MnCo2Ni in Pmma, +1% uniaxial strain along [010] by PBE -> lattice constant a 4.964 Å, lattice constant b 3.574 Å, lattice constant c 4.988 Å, density 8.687 g/cm³, mean distance to the nearest neighbour 2.472 Å, shortest distance from Mn to its first shell of neighbours 2.462 Å
MoTe$_2$, 2D sheet by PBEsol -> lattice constant a 3.359 Å, lattice constant b 6.318 Å, mean distance to the nearest neighbour 2.710 Å, height between the outermost atoms 4.101 Å, shortest distance from Te to its first shell of neighbours 2.673 Å, longest distance from Te to its first shell of neighbours 2.800 Å
trigonal Ti$_5$NbC$_3$N$_3$ in No. 156, -1% uniaxial strain along [1-100] by PBE -> lattice constant a 3.028 Å, lattice constant c 15.06 Å, density 5.666 g/cm³, mean distance to the nearest neighbour 2.138 Å, shortest distance from Ti to its first shell of neighbours 2.120 Å, longest distance from Ti to its first shell of neighbours 2.167 Å
orthorhombic WMo$_3$S$_8$ in No. 25, -0.75% biaxial strain in the (010) plane by r2SCAN+D3(BJ) -> lattice constant a 3.145 Å, lattice constant b 12.37 Å, lattice constant c 5.450 Å, density 5.701 g/cm³, mean distance to the nearest neighbour 2.395 Å, shortest distance from W to its first shell of neighbours 2.393 Å
GaInAl2N4 in P4/mmm by PBEsol -> lattice constant a 3.037 Å, lattice constant c 8.534 Å, density 6.213 g/cm³, mean distance to the nearest neighbour 2.041 Å
trigonal Si$_3$C$_2$Ge in No. 156, at 15 GPa by PBEsol -> lattice constant a 2.960 Å, lattice constant c 18.75 Å, density 4.222 g/cm³, mean distance to the nearest neighbour 1.982 Å, shortest distance from Ge to its first shell of neighbours 2.376 Å, longest distance from Ge to its first shell of neighbours 2.960 Å
Tl2VI6O18 in P-1 by PBE+U -> lattice constant a 7.719 Å, lattice constant b 7.821 Å, lattice constant c 7.822 Å
Al2PAs in R3m, +0.75% biaxial strain in the (0001) plane by PBE -> lattice constant a 4.001 Å, lattice constant c 19.39 Å, density 2.962 g/cm³, mean distance to the nearest neighbour 2.416 Å, shortest distance from As to its first shell of neighbours 2.463 Å, longest distance from As to its first shell of neighbours 2.479 Å
tetragonal PbAl$_2$ZrO$_6$ in No. 121, at 10 GPa by r²SCAN -> lattice constant a 5.135 Å, lattice constant c 7.505 Å, density 7.525 g/cm³, mean distance to the nearest neighbour 1.969 Å, shortest distance from Zr to its first shell of neighbours 2.118 Å, longest distance from Zr to its first shell of neighbours 2.118 Å
PtCuAl2 in P2/m, +3% biaxial strain in the (001) plane by PBEsol -> lattice constant a 4.551 Å, lattice constant b 2.916 Å, lattice constant c 4.731 Å, density 8.947 g/cm³, mean distance to the nearest neighbour 2.580 Å, shortest distance from Pt to its first shell of neighbours 2.580 Å
monoclinic TaMo$_3$N$_4$ in No. 10, +0.75% uniaxial strain along [001] by r²SCAN -> lattice constant a 4.941 Å, lattice constant b 2.879 Å, lattice constant c 5.763 Å, density 10.63 g/cm³, mean distance to the nearest neighbour 2.189 Å, shortest distance from Ta to its first shell of neighbours 2.191 Å
orthorhombic HfNbN$_2$ in No. 74, at 5 GPa by PBEsol -> lattice constant a 6.242 Å, lattice constant b 8.822 Å, lattice constant c 6.241 Å, density 11.57 g/cm³, mean distance to the nearest neighbour 2.198 Å, shortest distance from Nb to its first shell of neighbours 2.205 Å
cubic MnS$_2$ in No. 205 by PBEsol -> lattice constant a 5.437 Å, density 4.919 g/cm³, mean distance to the nearest neighbour 2.255 Å; vs measured: MnS2 (hauerite (pyrite type), Pa-3): density 3.463 g/cm³ (natural mineral, specific gravity)
Pb2ZrTiO6 in P4/mmm by PBEsol -> lattice constant a 5.685 Å, lattice constant c 4.060 Å, density 8.220 g/cm³, mean distance to the nearest neighbour 2.149 Å
rhombohedral InAl$_3$O$_6$ in No. 146, +1.6% biaxial strain in the (0001) plane by PBEsol -> lattice constant a 5.045 Å, lattice constant c 13.19 Å, density 5.000 g/cm³, mean distance to the nearest neighbour 1.916 Å, shortest distance from In to its first shell of neighbours 2.083 Å, longest distance from In to its first shell of neighbours 2.296 Å
trigonal TaSn$_2$S$_6$ in No. 164, at 3 GPa by rev-vdW-DF2 -> lattice constant a 3.537 Å, lattice constant c 16.78 Å, density 5.578 g/cm³, mean distance to the nearest neighbour 2.533 Å, mean distance from the Ta site to its 6 nearest neighbours 2.504 Å
Sr2VReO6 in Fm-3m by PBEsol -> lattice constant a 7.748 Å, density 7.260 g/cm³, mean distance to the nearest neighbour 2.086 Å
Sn$_3$S$_2$Te$_3$Se, 2D sheet by PBEsol -> lattice constant a 6.715 Å, lattice constant b 11.62 Å, mean distance to the nearest neighbour 2.705 Å, height between the outermost atoms 3.598 Å
orthorhombic ZrRuCo$_5$Ge$_6$ in No. 35 by PBEsol -> lattice constant a 4.980 Å, lattice constant b 8.912 Å, lattice constant c 7.724 Å, density 8.938 g/cm³, mean distance to the nearest neighbour 2.429 Å, shortest distance from Zr to its first shell of neighbours 2.632 Å
tetragonal BaCrSb$_2$ in No. 139, -1.5% uniaxial strain along [001] by PBE -> lattice constant a 4.435 Å, lattice constant c 24.69 Å, density 5.921 g/cm³, mean distance to the nearest neighbour 3.045 Å, shortest distance from Sb to its first shell of neighbours 2.742 Å, longest distance from Sb to its first shell of neighbours 3.136 Å
orthorhombic RbVFeF$_7$ in No. 63 by PBE+U -> lattice constant a 6.435 Å, lattice constant b 10.89 Å, lattice constant c 8.110 Å
monoclinic IrCS$_4$ in No. 14, +0.75% uniaxial strain along [100] by PBEsol -> lattice constant a 6.989 Å, lattice constant b 5.666 Å, lattice constant c 5.701 Å, density 5.212 g/cm³, mean distance to the nearest neighbour 1.895 Å, shortest distance from C to its first shell of neighbours 1.574 Å
hexagonal TaNbP$_2$ in No. 187 by PBEsol -> lattice constant a 3.289 Å, lattice constant c 6.642 Å, density 8.964 g/cm³, mean distance to the nearest neighbour 2.521 Å, shortest distance from Nb to its first shell of neighbours 2.520 Å, longest distance from Nb to its first shell of neighbours 2.520 Å
rhombohedral HfZrO$_4$ in No. 166, at 3 GPa by r²SCAN -> lattice constant a 3.567 Å, lattice constant c 17.47 Å, density 8.635 g/cm³, mean distance to the nearest neighbour 2.175 Å, shortest distance from O to its first shell of neighbours 2.168 Å, longest distance from O to its first shell of neighbours 2.200 Å